We ran RPBE//r2SCAN+rVV10 on the reaction Ga(C2H5)2* + F* + C2H6(g) → Ga(C2H5)3* + HF(g) at a top Ga atom (originally bonded to 5 F) on amorphous-phase GaF₃ (1.39 nm² cell) (remark: not checked against measurements; a state may be metastable; one site of one small amorphous model) and found that its reaction energy of the ligand's uptake is 1.39 eV.

We ran r2SCAN molecular dynamics on the recoil ejection of HfF5 from the surface of clean amorphous HfO₂ after replacing O with 2 F at 7.5 nm⁻² (kick along the outward normal to the group HfF5 as a whole with ligands that it shared with its neighbours, which has 2 Hf-F and 4 F-Hf bonds to the surface and whose Hf lies 1.82 Å below the highest atom, 1.19 nm² cell at 0 K, one trajectory after a recoil of 16.5 eV) (remark: may be off, as the trajectory didn't conserve energy well; a learned potential made the glass) and found that its largest displacement in the slab (as the HfF5 comes clear) is 2.14 Å.

When Al on Zr's site next to interstitial H in monoclinic ZrO2 (P21/c) (charge +1, spin 1/2, about C1 symmetry, nucleus: O with 1 Al at 1.98 Å and 3 Zr at 2.22 to 2.70 Å, 2.47 Å from the atom with the most spin) is calculated with DD-PBE0 on HSE06 geometries (remark: a lower, rearranged state exists; the sign means little, as η is near 1), the quadrupole coupling eQVzz/h of ¹⁷O is -2.22 MHz.

When oxygen interstitial (O_i) in amorphous Ga-Zn oxide with Ga:Zn = 1:1 (at a site where it rests at charge 0 as a peroxide ion, with O bonded to Zn at 1.96 Å, Zn at 2.07 Å, and O bonded to Zn at 2.03 Å, Zn at 2.16 Å, Zn at 2.19 Å, Zn at 2.42 Å) is calculated with HSE06 (relaxed in HSE06) (remark: a learned potential made the glass; not checked against measurements, and a related check on crystals missed; one site in one model; may include the glass's own relaxation; a lower form of another sort isn't counted), the effective correlation energy U is -0.81 eV.

We ran HSE06-D3(BJ)//r2SCAN+rVV10 on the etch step *Y + *OH + HF(g) + HF(g) → *Y-F + HF(g) + H2O(g) (HF turning OH into H2O, with a second HF as the proton's relay) on hydroxylated bixbyite Y2O3(111), with 3.1 bridging OH per nm² (1.94 nm² cell) (remark: not checked against measurements; a barrierless path may exist; a higher saddle may lie on the way; the product is barely a minimum; the saddle covers only a later part of the step; the saddle covers only part of the step; the saddle may be that of another motion) and found that its reverse barrier (from the adsorbed products) is 0.02 eV.

When heavily germanium-doped AlN (P63mc, 2.78% of the aluminum replaced, 1.3×10²¹ dopant atoms/cm³) (periodic array of neutral dopants, at the undoped r2SCAN lattice, site symmetry 3m) is calculated with r2SCAN (remark: not checked against measurements), the mean nearest-neighbor distance of Ge is 2.031 Å, the shortest nearest-neighbor distance of Ge is 1.986 Å, the longest nearest-neighbor distance of Ge is 2.165 Å, the displacement of Ge from the lattice site is 0.02 Å, the magnetic moment per dopant is 1 μB and the mean nearest-neighbor distance of the replaced atom in the undoped host is 1.891 Å.

We ran HSE06 on H interstitial near the interface between Al₂O₃ and In-terminated InAs(001) (0.1 Å into the amorphous Al2O3 from interface 2, the lower cation-terminated (001) face of InAs against Al2O3, bonded to 1 O at charge +1, bonded to 1 O at charge -1) (remark: one site in one model; the H stays a proton, with its electrons on the stack's own atoms; a charge may be bound only by the small cell) and found that its net spin moment (charge state 0) is 1 μB, its length of the H atom's shortest bond, to O (charge state 0) is 0.967 Å, its intrinsic atomic orbital (IAO) charge of the H atom (charge state 0) is 0.37 e and its largest Hirshfeld spin of one atom, on In (charge state 0) is 0.20 μB.

We ran HSE06+D3(BJ)//r2SCAN+rVV10 on Re_4 cluster on monolayer MoS₂ (lowest form found, unreacted with the surface) (remark: the same calculation in r2SCAN+rVV10 missed its lab check; the intact adatom is only metastable; rests on an intact structure that is metastable against reacting with the surface) and found that its binding energy per atom against isolated adatoms (positive if bound) is 2.45 eV.

When aqueous H₂O₂ oxidation of the Si-H bond of SiH₂(NH₂)-H, a model cluster for H-rich nitride or polysilazane (3 further explicit waters, etchant at 1 mol/L, multistep oxidation) is calculated with B3LYP-D4/C-PCM (remark: this method missed its lab check; probably overstates the barrier, as another protonated group would leave first), the Gibbs energy rise at 25 °C (between the two points that set ωB97M-V's barrier) is 74.4 kJ/mol.

When perovskite BaZrO₃ with 2 N substituting for O and 1 O vacancy per 8 formula units (lowest arrangement found, stress-free, space group Pm, pseudocubic axes a ≤ b ≤ c) is calculated with r2SCAN+rVV10 (remark: this method missed its lab check; functionals disagree on whether it's polar), the soft-mode frequency along a is 131 cm-1, the soft-mode frequency along b is 209 cm-1, the soft-mode frequency along c is 103 cm-1, the soft-mode share of the ionic permittivity along a is 0.17, the soft-mode share of the ionic permittivity along b is 0.19 and the soft-mode share of the ionic permittivity along c is 0.33.

We ran PBEsol on the band of the O-H stretch of weakly hydrogen-bonded OH bonded to Si (the higher in wavenumber of 2 such; 3 modes per cell) at the reacting site before the step Al-O-H* + HfCl4 → Al-O-HfCl3* + HCl (earlier: AlMe3 monomer binds at O-H and loses Me as CH4, then H2O replaces the grafted group's Me with OH, releasing CH4 (twice)) on Q³ α-cristobalite SiO₂(101) surface (4.9 SiOH nm⁻²) (1.6 nm² cell) (remark: such values missed their lab check in r2SCAN+rVV10) and found that its harmonic wavenumber (intensity-weighted mean) is 3608 cm-1.

When gaseous CoF2 (name: cobalt difluoride) is calculated with G0W0@ωB97X-D3(BJ)//ωB97X-D3(BJ) (remark: not checked against measurements), the binding energy of occupied level 1 (counted from the highest, with levels of like energy grouped) is 11.8 eV, the binding energy of occupied level 2 (counted from the highest, with levels of like energy grouped) is 13.0 eV, the binding energy of occupied level 3 (counted from the highest, with levels of like energy grouped) is 13.2 eV, the binding energy of occupied level 4 (counted from the highest, with levels of like energy grouped) is 14.2 eV, the binding energy of occupied level 5 (counted from the highest, with levels of like energy grouped) is 14.4 eV and the binding energy of occupied level 6 (counted from the highest, with levels of like energy grouped) is 14.7 eV.

We ran PBEsol ΔSCF on r2SCAN+rVV10 geometries on a Hf atom (in C4H12HfN2; bonded to 2 N, and to N of the surface) of the adsorbed product of the step Hf(NMe2)3* → Hf(NMe2)2* + NMe2* (earlier: Hf(NMe2)4 dissociates at its bond to NMe2) on bare, unpassivated (100) TiN (coverage 0.86 per nm²) (remark: not checked against measurements; the program warned about the relaxation's electronic state; the product may have lower forms; less sure for a transition metal in a compound) and found that its core-level Hf 4f7/2 binding-energy shift (relative to Hf bonded to 4 N in gaseous Hf(NMe2)4, after adding the adsorbate-free surface's work function) is -2.32 eV.

When interstitial Cl in amorphous In-Ga-Zn-O with an In:Ga:Zn atomic ratio of 1:4:1 (at a site where it rests at charge -1 as a chloride ion, with Cl bonded to Zn at 2.43 Å, In at 2.83 Å, In at 3.00 Å, Fermi level at the conduction band minimum, against ½Cl2) is calculated with HSE06 (remark: a learned potential made the glass; not checked against measurements; one site in one model), the formation energy (charge -1) is -0.56 eV.

When the reaction N-AlCl2* + NH2 → N-AlCl(NH2)* + Cl (ligand's substitution by a radical; following N-H* + AlCl3 → N-AlCl2* + HCl; the grafted Al is bonded to one N and two NH2 of the surface) on (NH₂ + H)/AlN(101̄0) at a coverage of one NH₂ on each surface Al and one H on each surface N (0.93 nm² cell) is calculated with HSE06-D3(BJ)//r2SCAN+rVV10, the lowest unoccupied level of the slab (after the step, with any gaseous product gone, relative to vacuum) is -1.57 eV.

We ran r2SCAN+rVV10//rev-vdW-DF2 on the reaction Ti(N(CH3)2)2Cl2* → Ti(N(CH3)2)2Cl* + Cl* on Al-terminated γ-TiAl(110) precovered with 5.8 C2H5 per nm² (1.37 nm² cell) (remark: the same calculation in rev-vdW-DF2 missed its lab check on clean surfaces' barriers; the barrier may be too high, as the path starts above the reactants' lowest state; the surface itself rearranges; the energy of spin polarization is rev-vdW-DF2's; the program warned about an electronic state; the layer rearranges into a higher form than its reference, and a lower one may exist; may include a further rebuilding of the surface; the slab's lower magnetic state isn't used) and found that its energy of the transition state relative to the gas-phase reactant is 0.46 eV.

We ran CCSD(T)//ωB97X-D3(BJ) on the gas-phase dissociative electron attachment e⁻ + SbCl3(SMe2) → SbCl2(SMe2)⁻ (as loosely held pieces) + Cl (remark: not checked against measurements; a ground state's spin is unsure) and found that its thermochemical threshold energy at 0 K is 1.48 eV.

We ran PBEsol on the band of the Ge-H stretch of GeH bonded to three Ge (the higher in wavenumber of 2 such; 2 modes per cell) at the reacting site after the step Ge-H* + SiMe3(NMe2) → Ge-SiMe3* + HNMe2 on Ge(111), with one H on each top Ge atom (1.2 nm² cell) (remark: the product may have lower forms) and found that its harmonic wavenumber (intensity-weighted mean) is 1995 cm-1.

We ran r2SCAN on He trapped at a vacancy of Si in RhSi (Pnma) (He next to 4 Rh) (remark: not checked against measurements) and found that its binding energy of interstitial He to the vacancy (positive if they attract, without zero-point energy) is 2.48 eV and its binding energy of interstitial He to the vacancy (positive if they attract, with zero-point energy) is 2.54 eV.

When a Zn atom (bonded to 4 O; 3.05 Å from the defect) (the lower in coupling of 2 such) at interstitial H (charge +1; as a hydroxyl; nearest metals In at 2.6 Å, In at 2.7 Å, In at 2.8 Å, Zn at 3.0 Å and In at 3.1 Å) in amorphous In-Zn-O with In:Zn = 1:1 is calculated with LAK on r2SCAN geometries (remark: such values missed their lab check; a learned potential made the glass), the quadrupole coupling C_Q of ⁶⁷Zn is -28.5 MHz.

When an O atom (bonded to 3 In and 1 Zn; 3.71 Å from the defect) at an O vacancy (charge +2; the missing O was bonded to 1 In and 2 Zn; nearest metals Zn at 2.0 Å, Zn at 2.1 Å, In at 2.3 Å, Zn at 3.2 Å and In at 3.6 Å) in amorphous In-Zn-O with In:Zn = 5:1 is calculated with r2SCAN (remark: such values missed their lab check; a learned potential made the glass), the quadrupole coupling C_Q of ¹⁷O is -2.34 MHz and the field-gradient asymmetry η is 0.41.

We ran r2SCAN with semicore states on a Ga atom (bonded to 5 O at 1.85 to 1.98 Å) in amorphous multicomponent oxide with In, Ga and Zn cations in a mole ratio of 2:3:1 (defect-free, quenched sample 5) (remark: such values missed their lab check; a learned potential made the glass; the sign means little, as η is near 1) and found that its quadrupole coupling C_Q of ⁷¹Ga is 14.0 MHz.

When the reaction O-TaCl4* + H2O → O-TaCl3(OH)* + HCl (co-reactant's ligand exchange; following O-H* + TaCl5 → O-TaCl4* + HCl; the grafted Ta is bonded to one O and two OH of the surface) on hydroxylated α-Al₂O₃(0001) slab carrying 15.3 bridging OH groups per square nanometre (1.37 nm² cell) is calculated with r2SCAN+rVV10, the highest occupied level of the slab (after the step, with any gaseous product gone, relative to vacuum) is -7.02 eV, the lowest unoccupied level of the slab (after the step, with any gaseous product gone, relative to vacuum) is -3.35 eV and the change in the cell's outward dipole (after the step, with any gaseous product gone, from the surface before the step) is 0.14 e Å.

We ran a collision-limit estimate on ωB97M-V//PBE0-D3(BJ) on the gas-phase reaction TaCpCl4 → TaCl4 + Cp (remark: not checked against measurements) and found that its log10 of an upper bound on the high-pressure rate constant in s⁻¹ (200 °C) is -9.8, its log10 of an upper bound on the high-pressure rate constant in s⁻¹ (300 °C) is -4.6 and its log10 of an upper bound on the high-pressure rate constant in s⁻¹ (400 °C) is -1.0.